Simulation summary

Crystal  Symmetry  Case  Functional  Remark  Result
ZnInGaO4  R3m  Fe on Ga's site, ordered model, charge +1, 4 unpaired electrons, no free-carrier scattering, 1e20 defects/cm³  HSE06 (partly with r2SCAN force constants) + T-matrix and Boltzmann transport  the same calculation in r2SCAN missed its lab check on dopants that give free carriers; the defect's scattering is probably a little low; leaves out scattering by the defect's spin or reorientation; the change in the bonds probably reaches beyond the atoms calculated; the real, disordered material conducts heat much less well  lattice thermal conductivity at 300 K (along c) 17.4 W/(m K)
4H-silicon carbide  -  Al atom occupying a C lattice site, 4H, Al on the C(h) site, off-center (interstitial–vacancy-like), q = +4, 1 unpaired electron, 1×10²⁰ cm⁻³, no free-carrier scattering  PBEsol (partly with r2SCAN force constants) + T-matrix and Boltzmann transport  the same calculation in r2SCAN missed its lab check on dopants that give free carriers; the defect's scattering is probably a little low; leaves out scattering by the defect's spin or reorientation; rough, as its electronic state depends on the k-points; sensitive to a small gap between the defect's levels  lattice thermal conductivity at 300 K (perpendicular to c) 122 W/(m K); lattice thermal conductivity at 300 K (along c) 109 W/(m K)
beta-gallium(III) oxide  C2/m, #12  Cr atom occupying a Ga lattice site, octahedrally coordinated Ga site, +1 charge state, spin with 2 unpaired electrons, without carrier scattering, 1e20 cm⁻³ defects, averaged over crystal directions  r2SCAN + T-matrix and Boltzmann transport  this method missed its lab check on dopants that give free carriers; the defect's scattering is probably a little low; leaves out scattering by the defect's spin or reorientation; the change in the bonds probably reaches beyond the atoms calculated  lattice thermal conductivity at 300 K (with only the defect's force-constant change) 16.8 W/(m K)